Compound	Space group	Case	Theory	Result
tetragonal intermetallic W$_{3}$Al	P4/nmm	(001) slab	DFT-r2SCAN	molecular H$_{2}$O adsorption energy (DFT, r2SCAN) -0.61 eV
orthorhombic intermetallic SrSc$_{4}$Ru$_{2}$Sn	Cmcm	-	r2SCAN+rVV10	enthalpy of formation -0.63 eV per atom
RaAl3Si	P4/nmm	-	DFT-r2SCAN	shear modulus of elasticity 37 GPa; Young modulus 90 GPa
orthorhombic barium copper silicide Ba$_{3}$Cu$_{4}$Si$_{2}$	Cmmm	compare: mixture	RPBE against the same mixture relaxed again	RPBE energy relative to the mixture of competing phases 60 meV atom⁻¹